Simulation summary

At the r2SCAN level, Pd2Pb [No. 194] shows a mean atomic volume of 18 Å^3/atom.
At the HSE06 level, AuAg [No. 11] shows a mean atomic volume of 18 Å^3/atom.
According to HISS, BaAgAl2 [No. 166] has a mean atomic volume of 27 Å^3/atom.
According to r2SCAN, CrAu6In [No. 123] (alternating spin-up and spin-down (110) planes) has a mean atomic volume of 18 Å^3/atom.
At the r2SCAN level, LaSH [No. 187] (at p = 9 GPa) shows a mean atomic volume of 17 Å^3/atom.
At the MACE-MPA-0 (machine-learned potential) level, ZrIr6Al [P4/mmm] shows a mean atomic volume of 15 Å^3/atom.
According to SevenNet-0 (machine-learned potential), HgMg2Zn2STe4 [No. 1] has a mean atomic volume of 30 Å^3/atom.
At the HSE06 level, Ga4PAsSb2 [Amm2] (at 1.5 GPa) shows a mean atomic volume of 25 Å^3/atom.